DFT results

| Compound | Symmetry | System | Functional | Remark | Result |
|---|---|---|---|---|---|
| Na2Li3SbO5 | Cm, no. 8 | - | DFT (PBEsol) | doubtful | hole eff. mass (directional harmonic avg.) 3.302 mₑ |
| CsK5H4F2 | C2/m | - | DFT (PBEsol) | doubtful | hole eff. mass (directional harmonic avg.) 1.619 mₑ |
| ordered Sn0.5Ge0.5S0.5Se0.5 | P2_1/m, no. 11 | - | LDA (VWN) | - | hole eff. mass (directional harmonic avg.) 0.296 mₑ |
| Rb4NaAgLi2Te4 | I-42m, no. 121 | - | HSE06 hybrid DFT | doubtful | hole eff. mass (directional harmonic avg.) 0.822 mₑ |
| K2NaLiPbO4 | Cm, no. 8 | - | r2SCAN meta-GGA | doubtful | hole eff. mass (directional harmonic avg.) 3.856 mₑ |
| ZnGeO3 | Ibam, no. 72 | - | DFT (PBEsol) | - | hole eff. mass (directional harmonic avg.) 1.450 mₑ |
| Sr3CoC3PN2 | Pm, no. 6 | - | r2SCAN meta-GGA | - | hole eff. mass (directional harmonic avg.) 2.498 mₑ |
| MgZn2CdO4 | Pmmm | - | r2SCAN meta-GGA | - | hole eff. mass (directional harmonic avg.) 1.752 mₑ |
| Mg4HfZrTi2O12 | R3 | - | r2SCAN meta-GGA | - | hole eff. mass (directional harmonic avg.) 3.332 mₑ; ΔE_mix vs. R3 Mg2ZrTiO6 and R3 Mg2HfTiO6 0.614 meV per atom |
| SbTeCl | P3m1, no. 156 | 2D slab, 1L | PBEsol+D3(BJ) | - | hole eff. mass (directional harmonic avg.) 1.077 mₑ |
| ordered SrMo1.5W0.5S6 | C2, no. 5 | - | DFT (PBEsol) | doubtful | hole eff. mass (directional harmonic avg.) 1.157 mₑ |
| Ca2ScSbO6 | Fm-3m | - | revTPSS | doubtful | hole eff. mass (directional harmonic avg.) 1.142 mₑ |
| In5GaP6 | C2, no. 5 | - | r2SCAN meta-GGA | - | hole eff. mass (directional harmonic avg.) 0.179 mₑ |
| GeSiO4 | P21/c | - | r2SCAN meta-GGA | - | hole eff. mass (directional harmonic avg.) 1.283 mₑ |
| ordered Mg2SeI0.5Br1.5 | Cm, no. 8 | - | r²SCAN+D3(BJ) | - | hole eff. mass (directional harmonic avg.) 0.642 mₑ; Hill shear modulus 15.53 GPa; polycrystalline Young's modulus (Hill) 38.98 GPa; ΔE_mix vs. P-3m1 Mg2SeI2 and P-3m1 Mg2SeBr2 3.045 meV per atom; Poisson's ratio from the Hill-averaged bulk and shear moduli 0.255 |
| Sn2TeSeO10 | C2, no. 5 | - | r²SCAN-L | doubtful | hole eff. mass (directional harmonic avg.) 2.967 mₑ |
| LiCu2TaSe2S2 | P2 | - | r2SCAN meta-GGA | doubtful | hole eff. mass (directional harmonic avg.) 0.807 mₑ |
| Tl2PtCl5Br | I4mm | - | r2SCAN meta-GGA | doubtful | hole eff. mass (directional harmonic avg.) 1.427 mₑ |
| SrGeF6 | Fm-3m | - | N12 | doubtful | hole eff. mass (directional harmonic avg.) 7.272 mₑ |
| Sr6SeTe5 | C2/m, no. 12 | - | r2SCAN meta-GGA | - | hole eff. mass (directional harmonic avg.) 0.397 mₑ |
| In6AlGaPtO8 | F-43m, no. 216 | - | DFT (PBEsol) | doubtful | hole eff. mass (directional harmonic avg.) 1.847 mₑ |
| ordered MgBr0.5I1.5 | Pm, no. 6 | - | rVV10 | - | hole eff. mass (directional harmonic avg.) 0.672 mₑ; Hill shear modulus 10.21 GPa; polycrystalline Young's modulus (Hill) 26.11 GPa; Poisson's ratio from the Hill-averaged bulk and shear moduli 0.278 |
| In2Ga2Te3S3 | Cm | - | r²SCAN+D3(BJ) | - | hole eff. mass (directional harmonic avg.) 0.449 mₑ; median optical transition energy 4.617 eV; ΔE_mix vs. Cmc21 InGaS3 and Cmc21 InGaTe3 65.30 meV per atom |
| K2HgSeTe | P2_1/m, no. 11 | - | DFT-LDA | - | hole eff. mass (directional harmonic avg.) 0.263 mₑ |